DFT results

monoclinic SeS$_{3}$ (P2$_{1}$) | r²SCAN | heat of formation: 0.04 eV atom⁻¹
monoclinic Sc$_{2}$GdCs$_{3}$O$_{6}$ (C2/m) | r²SCAN | heat of formation: -2.79 eV atom⁻¹
orthorhombic Pd$_{3}$B (Cmcm) | r²SCAN | heat of formation: -0.17 eV atom⁻¹
Zr4TeSe7 (P3m1) | r2SCAN+rVV10 | heat of formation: -1.50 eV atom⁻¹
orthorhombic Ta (Cmmm) | r²SCAN | heat of formation: 0.02 eV atom⁻¹
ThNp3O8 (Pm-3m) | r²SCAN | heat of formation: -3.80 eV atom⁻¹
thortveitite-type Mg2As2O7 (C2/m) | r2SCAN+rVV10 | heat of formation: -2.10 eV atom⁻¹
hexagonal Zr$_{35}$La (P6/mmm) | r²SCAN | heat of formation: 0.03 eV atom⁻¹